Simulation summary

SCAN gives Zn2PH (space group #187) (remark: doubtful: the average over energy may be far from the value at the Fermi level itself, and can even change the other way) an electronic DOS in a window of about ±0.2 eV centered on the Fermi energy of 0.040 states/eV per atom. GGA-PBEsol predicts that CrTiHfN3 (space group #44) (+2% biaxial strain parallel to (001), zero out-of-plane strain) has a net magnetization of 0.35 μB/atom. GGA-PBEsol predicts that ordered In0.4Al0.6P (space group #44) ((100) in-plane biaxial strain of -2%) has a unit cell dimension a of 4.036 angstrom, a cell length b of 19.52 angstrom, a unit-cell edge length c of 5.508 angstrom, a calculated density of 3.562 g/cm^3, an average distance from each atom to its closest neighbor of 2.369 angstrom and a smallest first-neighbour distance of phosphorus of 2.326 angstrom. r²SCAN+rVV10 predicts that Ta2O5 (space group Pmm2) (-3% biaxial strain in the (001) plane, other dimensions held) has a harmonic mean of the directional hole effective masses of 1.873 m_e. PBE0@PBE gives an isolated sheet of SnPtS3Se (uniaxial strain of +1.5% parallel to the shortest primitive vector) (remark: doubtful) a conduction band minimum below the vacuum level of 4.51 eV. DFT-LDA gives Mn6GaPdN2 (space group Fm-3m) a calculated density of 8.815 g/cm^3, an average distance from each atom to its closest neighbor of 1.998 angstrom, a unit cell dimension a of 7.382 angstrom and an average nearest-neighbor distance at the 12-coordinate Pd site of 2.610 angstrom. GGA-PBE gives Hf2Mo3C5 (space group #166) an electronic DOS in a window of about ±0.2 eV centered on the Fermi energy of 0.431 states/eV per atom. MACE-MPA-0 (machine-learned potential) gives YAuAl (space group #216) a VRH shear modulus G of 20.82 GPa, an E_VRH of 56.35 GPa, a C11 of 96.62 GPa, a C12 of 47.80 GPa, a C44 of 18.71 GPa and a VRH Poisson's ratio of 0.353. PET-OMAD-S (machine-learned potential) gives Zr2Nb3C2N3 (space group #8) a bulk modulus B of 259 GPa. PET-OMat-S (machine-learned potential) gives antifluorite Mg2Pb (remark: without LO-TO splitting) a highest Γ-point phonon frequency of 194 cm^-1. r2SCAN meta-GGA predicts that ordered In1.5Ga0.5S3 (space group #146) ((0001) in-plane biaxial strain of -3%) has a unit cell dimension a of 6.300 angstrom, a unit-cell edge length c of 17.89 angstrom, a calculated density of 4.915 g/cm^3, an average distance from each atom to its closest neighbor of 2.470 angstrom, a smallest first-neighbour distance of indium of 2.518 angstrom and a maximum first-shell bond length around indium of 2.702 angstrom. PBE0@PBE predicts that an isolated sheet of W2MoS3Se3 (biaxial strain ε_∥ = +1%) has a theoretical E_g (direct) of 2.744 eV.